Simulation summary

DFT-PBE gives As1 O3 Pb1 (Fm-3m) (at p = 2 GPa) a theoretical band gap of 0.5 eV.